DFT results

Compound	Space group	Functional	Result
As₃PrZn₃	P6₃/mmc	r²SCAN	electron effective mass for density of states calculations 1.1 m₀; conduction band effective density of states Nc at 300 K 2.8e+19 cm⁻³; spacing of the two lowest CBs 0.03 eV; mh 0.39 m₀; mh* (DOS) 0.64 m₀; effective density of states for holes at T = 300 K 1.3e+19 cm⁻³
Ba₂Sb₂Zn	Ibam	r2SCAN+rVV10	electron effective mass for density of states calculations 0.99 m₀; conduction band effective density of states Nc at 300 K 2.5e+19 cm⁻³; spacing of the two lowest CBs 0.19 eV; mh 0.58 m₀; mh* (DOS) 1.3 m₀; effective density of states for holes at T = 300 K 3.6e+19 cm⁻³
K3MoF6	Fm-3m	r2SCAN+U	electron effective mass for density of states calculations 0.36 m₀; conduction band effective density of states Nc at 300 K 5.5e+18 cm⁻³; energy separation to the next conduction band of the same spin 1.84 eV; spin splitting between the conduction band edges 0.16 eV; mh 20 m₀; mh* (DOS) 24 m₀
C₇H₁₂Cl₂O	P1̄	r2SCAN+rVV10	electron effective mass for density of states calculations 5.2 m₀; conduction band effective density of states Nc at 300 K 3e+20 cm⁻³; spacing of the two lowest CBs 0.05 eV; mh 41 m₀; mh* (DOS) 20 m₀; effective density of states for holes at T = 300 K 2.3e+21 cm⁻³
SrNbF7	P21/m	r²SCAN	electron effective mass for density of states calculations 21 m₀; conduction band effective density of states Nc at 300 K 2.4e+21 cm⁻³; spacing of the two lowest CBs 0.00 eV; mh 5.8 m₀; mh* (DOS) 5.7 m₀; effective density of states for holes at T = 300 K 3.4e+20 cm⁻³
F₃Ge₂I	C222₁	r2SCAN+rVV10	electron effective mass for density of states calculations 1.9 m₀; conduction band effective density of states Nc at 300 K 6.4e+19 cm⁻³; spacing of the two lowest CBs 0.03 eV; mh 1.3 m₀; mh* (DOS) 2.9 m₀; effective density of states for holes at T = 300 K 1.2e+20 cm⁻³
AgBr₆Fr₂Ho	Fm3̄m	r2SCAN+rVV10	electron effective mass for density of states calculations 0.29 m₀; conduction band effective density of states Nc at 300 K 3.9e+18 cm⁻³; spacing of the two lowest CBs 0.47 eV; mh 0.84 m₀; mh* (DOS) 6.9 m₀; effective density of states for holes at T = 300 K 4.6e+20 cm⁻³
C₅H₁₀N₃O₄P	P1̄	r2SCAN+rVV10	electron effective mass for density of states calculations 8.2 m₀; conduction band effective density of states Nc at 300 K 5.9e+20 cm⁻³; spacing of the two lowest CBs 0.00 eV; mh 13 m₀; mh* (DOS) 15 m₀; effective density of states for holes at T = 300 K 1.4e+21 cm⁻³
Eu₂O₇TaY	Cmcm	r²SCAN	electron effective mass for density of states calculations 7.2 m₀; conduction band effective density of states Nc at 300 K 4.8e+20 cm⁻³; energy separation to the next conduction band of the same spin 0.00 eV; spin splitting between the conduction band edges 2.98 eV; mh 3.9 m₀; mh* (DOS) 2.4 m₀
CrF₆Pd	P1̄	r2SCAN+U	electron effective mass for density of states calculations 27 m₀; conduction band effective density of states Nc at 300 K 3.4e+21 cm⁻³; energy separation to the next conduction band of the same spin 0.33 eV; mh 4.2 m₀; mh* (DOS) 6.3 m₀; effective density of states for holes at T = 300 K 4e+20 cm⁻³
PS2	P21	r2SCAN+rVV10	electron effective mass for density of states calculations 1.3 m₀; conduction band effective density of states Nc at 300 K 3.7e+19 cm⁻³; spacing of the two lowest CBs 0.22 eV; mh 1.4 m₀; mh* (DOS) 2.1 m₀; effective density of states for holes at T = 300 K 7.5e+19 cm⁻³
F₇K₂Mg₂Rb	I4/mmm	r²SCAN	electron effective mass for density of states calculations 0.61 m₀; conduction band effective density of states Nc at 300 K 1.2e+19 cm⁻³; spacing of the two lowest CBs 1.68 eV; mh 9.0 m₀; mh* (DOS) 10 m₀; effective density of states for holes at T = 300 K 8.2e+20 cm⁻³
C₆H₈KN₅O₂	C2/c	r2SCAN+rVV10	electron effective mass for density of states calculations 11 m₀; conduction band effective density of states Nc at 300 K 9.6e+20 cm⁻³; spacing of the two lowest CBs 0.00 eV; mh 16 m₀; mh* (DOS) 13 m₀; effective density of states for holes at T = 300 K 1.2e+21 cm⁻³
CePtBr6	C2/m	r2SCAN+rVV10	electron effective mass for density of states calculations 20 m₀; conduction band effective density of states Nc at 300 K 2.3e+21 cm⁻³; spacing of the two lowest CBs 0.00 eV; mh 2.1 m₀; mh* (DOS) 5.8 m₀; effective density of states for holes at T = 300 K 3.5e+20 cm⁻³
CrP3O9	P21/c	r2SCAN+U	electron effective mass for density of states calculations 7.3 m₀; conduction band effective density of states Nc at 300 K 5e+20 cm⁻³; energy separation to the next conduction band of the same spin 0.01 eV; mh 13 m₀; mh* (DOS) 10 m₀; effective density of states for holes at T = 300 K 8.3e+20 cm⁻³
P4O7Se	P-1	r2SCAN+rVV10	electron effective mass for density of states calculations 2.7 m₀; conduction band effective density of states Nc at 300 K 1.1e+20 cm⁻³; spacing of the two lowest CBs 0.07 eV; mh 4.0 m₀; mh* (DOS) 4.0 m₀; effective density of states for holes at T = 300 K 2e+20 cm⁻³